ordered Si0.5Ge0.5 (P21), superlattice period 2 + 2 / LDA / volume 19 Å³ per atom
CrB-type YSi (Cmcm) / mBEEF / volume 22 Å³ per atom
ordered InAs0.5P0.5 (P4/mmm), superlattice period 3 + 3 / PBEsol / volume 21 Å³ per atom
ordered BaAg2ZnSi0.5Ge0.5 (Pmm2), superlattice period 1 + 1 / HSEsol / volume 22 Å³ per atom